First-principles data

- ZrCuGe in P4/nmm: PET-OMat-S (machine-learned potential) C44 74.29 GPa, polycrystalline Poisson's ratio ν (Hill average) 0.252, longitudinal sound speed in the polycrystalline material 5.524 km/s, aggregate shear-wave velocity VS 3.182 km/s, Debye temperature from elastic constants 413.1 K
- stannite-type Cu2HgSnTe4: HSE06 theoretical widest gap in the density of states around EF 0.346 eV, theoretical energy of the lowest unoccupied state relative to the highest occupied state 0.346 eV
- NbRh in P4/mmm, (101) surface, 4.6 Å film: LDA (remark: doubtful: the cells may differ in a second way, such as a distortion that only some of them made, so their differences needn't come from the stated change) density of electronic states g(E) within roughly 0.2 eV on either side of the Fermi level 1.291 states/eV per atom
- tetragonal Zr2TiSi2 in P4/mbm, no. 127, scandium substitutional on titanium, 1 in every 6 substituted: LDA density of electronic states g(E) within roughly 0.4 eV on either side of the Fermi level 0.858 states/eV per atom
- tetragonal Nb2MoNi (110) surface in P4/mmm, no. 123, 9.1 Å thin film: MS-PBEl (remark: doubtful) density of electronic states g(E) within roughly 0.2 eV on either side of the Fermi level 0.864 states/eV per atom
- tetragonal BaPt4Si4 (001) surface in I4/m, no. 87, 4.6 Å thin film: PBEsol (remark: doubtful) density of electronic states g(E) within roughly 0.2 eV on either side of the Fermi level 0.332 states/eV per atom
- rhombohedral Sc3VO6 in R-3, no. 148, zirconium substitutional on scandium, x_Zr = 8.33%: AM05 theoretical widest gap in the density of states around EF 0.749 eV, theoretical energy of the lowest unoccupied state relative to the highest occupied state 0.000 eV
- hexagonal Zr6FeAl2 in P-62m, no. 189, neutral antisite iron on the aluminum sublattice, 27 atoms/cell: revTPSS density of electronic states g(E) within roughly 0.4 eV on either side of the Fermi level 1.132 states/eV per atom